The reaction Ru(EtCp)* + H2 → RuH* + EtCpH on amorphous SiO2 with 4.1 OH per nm², carrying the product of O-H* + Ru(EtCp)(dmpd) → O-Ru(EtCp)* + Hdmpd (1.45 nm² cell) was studied in rev-vdW-DF2//r2SCAN+rVV10 (remark: not checked against measurements; a structure isn't fully relaxed; one patch of a glass that a learned potential made; the precursor's own reaction is doubtful; the reference surface isn't in its lowest form; the reference surface relaxed to a lower form; the slab has a lower form), where its E(separated products) − E(separated reactants) equals 3.80 eV and its energy required to desorb the gaseous product equals 3.82 eV.
the reaction CH2NH2* → CH2* + NH2* on N-terminated ε-TaN(10-11) was studied in r2SCAN+rVV10//rev-vdW-DF2 (remark: not checked against measurements), where its energy change of the surface reaction, each species adsorbed on its own equals -1.44 eV.
The reaction Si-O + H2O → Si-OH + H-O of one molecule with one Si-O bond in organosilicate glass (SiCOH) with two methyl groups to three Si (modelled as Si27C18O45H54) (lowest found in a search over such bonds) was studied in r2SCAN on r2SCAN+rVV10 geometries (remark: the same calculation in r2SCAN+rVV10 missed its lab check on reaction energies; the glass is a bond-switching model), where its reaction energy ΔE referenced to the isolated molecule and the bare glass, negative if favorable equals -0.33 eV.
the reaction Ta(C2H5)F4* → Ta(C2H4)F4* + H* on Al-terminated Al3Ta(110) was studied in r2SCAN+rVV10//rev-vdW-DF2 (remark: this method puts whole depositions too far uphill), where its energy change of the surface reaction, each species adsorbed on its own equals 0.33 eV.
Within r2SCAN+rVV10//rev-vdW-DF2, the surface reaction Ru(PF2)2(PF3)_ads → Ru(PF2)2_ads + PF3_ads over Ru(0001) (remark: this method puts whole depositions too far uphill; a ligand is bound by another atom than usual) is found to have an energy change of the surface reaction, each species adsorbed on its own of 0.17 eV.
Within optB88-vdW//rev-vdW-DF2, the formation of adsorbed cyclopentadiene and H* from cyclo[CH2CH2CHCHCH]* on Rh(211) (remark: not checked against measurements) is found to have an energy change of the surface reaction, each species adsorbed on its own of -0.39 eV.
Within RPBE//rev-vdW-DF2, the reaction CH3OH* + O* → CH3O* + OH* on W(110) (remark: not checked against measurements) is found to have an energy change of the surface reaction, each species adsorbed on its own of 0.08 eV.
the reaction RhCl(CO)2* + AlH3* → AlH3Cl* + Rh(CO)2* on the Al/Rh-terminated RhAl(110) surface was studied in rev-vdW-DF2 (remark: this method puts whole depositions too far uphill), where its energy change of the surface reaction, each species adsorbed on its own equals -0.95 eV.
C2H4(a) → CH2CH(a) + H(a) on the Al-terminated (110) face of Al3Ti was studied in RPBE//rev-vdW-DF2 (remark: not checked against measurements), where its energy change of the surface reaction, each species adsorbed on its own equals 0.34 eV.
Within rev-vdW-DF2//r2SCAN+rVV10, the etch step *Ir + *F → IrF(g) (the Ir is an adatom, and takes F from the terrace) on Ir(111) with 1.0 F per nm² on its terrace (1.02 nm² cell) (remark: not checked against measurements; another form of the site takes a further ligand with no barrier; its electronic state is in doubt; the open-shell product is less sure) is found to have a ΔE_rxn (to separated products) of 4.82 eV.
the Mo(OH)_ads → Mo_ads + OH_ads step on the Si-terminated Mo5Si3(110) surface was studied in r2SCAN+rVV10//rev-vdW-DF2 (remark: this method puts whole depositions too far uphill), where its energy change of the surface reaction, each species adsorbed on its own equals 0.68 eV.
the reaction cyclo[CH(SiI)CHCHCHCH]* → (Cp)* + SiI* on Si-terminated TaSi2(10-12) was studied in RPBE//rev-vdW-DF2 (remark: not checked against measurements), where its energy change of the surface reaction, each species adsorbed on its own equals -0.28 eV.
The reaction BuNH2 → C4H10N* + H* (by C-H scission; BuNH2 = butylamine) on bare Mo(110) (1.12 nm² cell) was studied in RPBE//r2SCAN+rVV10 (remark: not checked against measurements), where its reaction energy before product desorption, relative to the separated reactants equals -0.25 eV.
Within HSE06-D3(BJ)//r2SCAN+rVV10, the reaction O-H* + HfCp2Me2 → O-Hf(C5H5)2Me* + CH4 (HfCp2Me2 = bis(cyclopentadienyl)dimethylhafnium) on amorphous WO3 with 4.1 OH per nm² (a model of tungsten's native oxide) (1.46 nm² cell) (remark: not checked against measurements; one patch of a glass that a learned potential made) is found to have a reaction energy before product desorption, relative to the separated reactants of -3.34 eV, an E(separated products) − E(separated reactants) of -3.06 eV and an energy required to desorb the gaseous product of 0.28 eV.
Within rev-vdW-DF2, the TiI4* + SiH3* → TiI3* + SiH3I* step on the (111) surface of C54-phase TiSi2 with Si termination (remark: this method puts whole depositions too far uphill; a pose with a barely broken bond is lower) is found to have an energy change of the surface reaction, each species adsorbed on its own of 0.04 eV.
Within ωB97M-V//r2SCAN+rVV10, the reaction O-H* + HfCp2Cl2 → O-Hf(C5H5)Cl2* + CpH (HfCp2Cl2 = dichlorobis(cyclopentadienyl)hafnium) at a full inhibitor layer of acetylacetone (enol) (bound by Hacac + OH* → C5H7O2* + H2O; 3.3 per nm²), less one molecule per cell, on amorphous HfO2 with 6.7×10¹⁴ OH/cm² (supercell area of 1.19 nm²) (remark: not checked against measurements; one patch of a glass that a learned potential made) is found to have a reaction energy before product desorption, relative to the separated reactants of 0.67 eV and an E(separated products) − E(separated reactants) of 0.47 eV.
Within ωB97M-V//r2SCAN+rVV10, the reaction B2H6 → B2H5* + H* on chlorine-passivated Si0.5Ge0.5(100)-(2×1) surface with a single Cl on every dimer atom (supercell area of 1.22 nm²) (remark: not checked against measurements; one random arrangement of the alloy) is found to have a reaction energy before product desorption, relative to the separated reactants of 0.56 eV.
The reaction Hf(NMe2)4 → Hf(NMe2)3* + NMe2* (Hf(NMe2)4 = tetrakis(dimethylamido)hafnium) at a full inhibitor layer of methanesulfonic acid (bound by MeSO3H → CH3SO3* + ½ H2; 5.4 per nm²) on bare Cu(111) (1.48 nm² cell) was studied in r2SCAN+rVV10 (remark: not checked against measurements; other bonds change too; the inhibitors move aside, over an unknown barrier; the reference layer relaxed to a lower form), where its reaction energy before product desorption, relative to the separated reactants equals -0.04 eV.
P2* → 2 P* on Al/Co-terminated CoAl(110) was studied in rev-vdW-DF2 (remark: not checked against measurements), where its energy change of the surface reaction, each species adsorbed on its own equals -0.78 eV.
the fragmentation of surface-bound SiCl3CH3 into surface-bound CH3 and SiCl3 on the silicon-terminated (10-11) face of MoSi2 in its hexagonal form was studied in RPBE//rev-vdW-DF2 (remark: not checked against measurements), where its energy change of the surface reaction, each species adsorbed on its own equals 0.09 eV.
Within rev-vdW-DF2//r2SCAN+rVV10, the reaction O-H* + Hf(NMe2)4 → O-Hf(NMe2)3* + HNMe2 (Hf(NMe2)4 = tetrakis(dimethylamido)hafnium) at a full inhibitor layer of pyridine (bound by pyridine + H* → C5H6N*; 1.4 per nm²), less one molecule per cell, on amorphous TiO2 with 4.1×10¹⁴ OH/cm² (supercell area of 1.46 nm²) (remark: not checked against measurements; one patch of a glass that a learned potential made) is found to have a reaction energy before product desorption, relative to the separated reactants of -2.93 eV and an E(separated products) − E(separated reactants) of -1.66 eV.
Within r2SCAN+rVV10, the reaction N-H* + SiH2I2 → N-SiH2I* + HI on a-Si3N4 with 4.3 NH2/nm² and 4.3 NH/nm² (supercell area of 1.16 nm²) (remark: not checked against measurements; its edge-sharing tetrahedra may be unusually reactive; one patch of a glass that a learned potential made; the adsorbed by-product has given its proton to another atom; the slab has a lower form) is found to have a reaction energy before product desorption, relative to the separated reactants of -1.51 eV and an energy required to desorb the gaseous product of 1.24 eV.
Cl–H bond cleavage in adsorbed HCl, leaving Cl* and H*, on RuAl(100) with Al termination was studied in RPBE//rev-vdW-DF2 (remark: not checked against measurements), where its energy change of the surface reaction, each species adsorbed on its own equals -1.82 eV.
Within rev-vdW-DF2 on r2SCAN+rVV10 geometries, the reaction Si-O + H2O → Si-OH + H-O of one molecule with one Si-O bond in Si4O5N2 with an amorphous structure (site selected as typical, Si–O distance 1.62 Å, first shell of 4 O for the attacked Si and 2 Si for the leaving O, Si–O–Si = 128°) (remark: the same calculation in r2SCAN+rVV10 missed its lab check on reaction energies; a learned potential made the glass; other bonds change too) is found to have a reaction energy ΔE referenced to the isolated molecule and the bare glass, negative if favorable of 0.56 eV.
Within RPBE//rev-vdW-DF2, the reaction Ir(acac)(CO)2* → Ir(acac)(CO)* + CO* on Al/Ir-terminated IrAl(110) (acac: acetylacetonate) (remark: this method puts whole depositions too far uphill) is found to have an energy change of the surface reaction, each species adsorbed on its own of -0.02 eV.
The etch step (*Si)GeCl3 + *Si-Cl → *Si-*Si + GeCl4(g), where the two that stay were already bonded before the step (GeCl4 leaving, with a neighbour's Cl; once the site has reacted with 2 Cl2; Ge in place of the reacting Si atom) on Si(100)-(2×1), with one Cl on each dimer atom (1.18 nm² cell) was studied in RPBE//r2SCAN+rVV10 (remark: r2SCAN+rVV10 missed its lab check on desorption; includes the strain of a crowded layer), where its ΔE_rxn (to separated products) equals -2.16 eV.
CH3CC(a) → CH2CC(a) + H(a) on the Si-terminated (111) face of NiSi2 was studied in optB88-vdW//rev-vdW-DF2 (remark: not checked against measurements), where its energy change of the surface reaction, each species adsorbed on its own equals 0.20 eV.
the reaction Ru(Me-amd)2(CO)* → Ru(Me-amd)(CO)* + Me-amd* on Ru/Si-terminated CsCl-type RuSi(110) (Me-amd: N,N'-dimethylacetamidinate) was studied in optB88-vdW//rev-vdW-DF2 (remark: this method puts whole depositions too far uphill), where its energy change of the surface reaction, each species adsorbed on its own equals -0.16 eV.
CH3C(C)NCHC* → CH2C(C)NCHC* + H* on Ni(111) was studied in optB88-vdW//rev-vdW-DF2 (remark: not checked against measurements), where its energy change of the surface reaction, each species adsorbed on its own equals 0.71 eV.
the elementary step cyclo[CH2CH2CH2CH2CH]* ⟶ cyclo[CH2CH2CH2CHCH]* + H* on the Al-terminated (001) facet of θ-phase CuAl2 was studied in rev-vdW-DF2 (remark: not checked against measurements), where its energy change of the surface reaction, each species adsorbed on its own equals 0.13 eV.
Within rev-vdW-DF2//r2SCAN+rVV10, the reaction [C5H9O2]* + MoO2Cl2 → Cl* + [C5H9O2]MoO2Cl* at a full inhibitor layer of pivalic acid (bound by tBuCOOH → C5H9O2* + ½ H2; 3.9 per nm²), less one molecule per cell, on bare TiN(100) (1.78 nm² cell) (remark: not checked against measurements; other bonds change too) is found to have a reaction energy before product desorption, relative to the separated reactants of 1.24 eV.